DFT results

## chlorine atom replacing aluminum at the Σ3 [1-10](111) symmetric tilt grain boundary in RuAl of CsCl type, area per solute atom of 0.62 nm²
RPBE results
remark: not checked against measurements
impurity segregation energy at the most favourable site with respect to a substitutional lattice site in bulk RuAl (negative = exothermic): -1.00 eV